Calculated properties

Na$_{4}$Ga$_{3}$Ge$_{3}$O$_{12}$Br sodalite (calculated at 600 K) was studied in DFT (r2SCAN), where its frequency below which heat is carried in 100 nm grains (50%) equals 40 cm-1 and its frequency below which heat is carried in 100 nm grains (90%) equals 135 cm-1.
Sr3CoInO6 [R-3c] (at 600 K) was studied in r2SCAN+U, where its frequency below which heat is carried in 100 nm grains (50%) equals 81 cm-1 and its frequency below which heat is carried in 100 nm grains (90%) equals 216 cm-1.
parsonsite (Pb$_{2}$UO$_{2}$(PO$_{4}$)$_{2}$) (calculated at 300 K) was studied in DFT (r2SCAN), where its frequency below which heat is carried in 100 nm grains (50%) equals 38 cm-1 and its frequency below which heat is carried in 100 nm grains (90%) equals 302 cm-1.
YCuZnAs2 [P3m1, #156] (at 300 K) was studied in DFT (r2SCAN), where its frequency below which heat is carried in 100 nm grains (50%) equals 54 cm-1 and its frequency below which heat is carried in 100 nm grains (90%) equals 122 cm-1.